DFT results

## cesium hexachloroselenate(IV) (space group Fm-3m), (110) facet, d_slab = 7.3 Å
r2SCAN results
ionization potential (IP): 6.98 eV

## cubic samarium dihydride, (111) facet, d_slab = 9.4 Å
PBEsol results
magnetic moment per atom: 1.97 Bohr magnetons per atom

## Zr4NbZn5 (space group P4/mmm), neutral Zn vacancy (V_Zn) (site 2 of 3), 40-atom supercell, referenced to the pure elements
PET-OMAD-S (machine-learned potential) results
E_f: 1.64 eV

## ScZrPSe (space group R3m), (11-20) facet, d_slab = 5.5 Å
r2SCAN+rVV10 results
surface formation energy: 1.54 J/m²

## hexagonal delafossite YCuO2, (11-20) facet, d_slab = 3.5 Å
LDA results
E_vac − E_CBM: 2.98 eV

## TiRhSi (space group Pnma), (100) facet, d_slab = 6.2 Å
r2SCAN results
surface formation energy: 2.44 J/m²

## Ti2RuNiSb2 (space group I-42d), (110) surface, 4.2 Å film
HSE06 results
E_vac − E_CBM: 3.66 eV

## Rb6BiAsS8 (space group P-43m)
TASK results
remark: doubtful
reciprocal of the direction-averaged inverse hole effective mass: 3.895 m0

## Ti5In2Sn (space group I4/mmm), neutral Sn vacancy (V_Sn), supercell of 40 atoms
r2SCAN+rVV10 results
electronic density of states near the Fermi level (within about 0.4 eV): 1.026 states/eV per atom

## TbFe2Si2 (space group I4/mmm), Ge substituting for Si, 1 in 10
PBEsol results
remark: not the ground state
electronic density of states near the Fermi level (within about 0.4 eV): 1.810 states/eV per atom
spin polarisation near the Fermi level: -57.22 %
total magnetic moment per cell: 31.69 Bohr magnetons
maximum local spin moment: 5.963 Bohr magnetons

## BaZn2AlSn (space group I4mm), In substituting for Al, 1 in 5
HSE06 results
electronic density of states near the Fermi level (within about 0.4 eV): 0.286 states/eV per atom

## LiVSi2O6 clinopyroxene (space group C2/c), (001) facet, d_slab = 9.9 Å
PBEsol results
E_vac − EF: 4.90 eV

## ilmenite-type magnesium metastannate (space group R-3)
HSE06 results
crystal density: 5.638 g/cm³
average nearest-neighbor distance ⟨dNN⟩: 2.034 Å
cell length a: 5.258 Å
cell parameter along the c axis: 14.10 Å
average distance d_avg from Mg to the 6 nearest atoms: 2.127 Å
observed: a = 5.25, c = 14.09 Å (ilmenite, X-ray diffraction)

## Pt3SeS5 (space group Cm)
rVV10 results
enthalpy of formation: -0.45 eV atom⁻¹

## TiTaNb (space group I4mm), (100) surface, 6.5 Å film
PBEsol results
remark: doubtful: the cells may differ in a second way, such as a distortion that only some of them made, so their differences needn't come from the stated change
E_vac − EF: 3.78 eV

## Zn2ZrF8 (space group C2/m), (100) facet, d_slab = 9.4 Å
vdW-DF3-opt2 results
remark: doubtful: it includes the strain energy of another functional's geometry
surface formation energy: 0.40 J/m²